Ti3Pt2NiSi3 [P3m1], (11-20) surface, 8.1 Å film by MS-PBEl -> E_vac − E_VBM 4.08 eV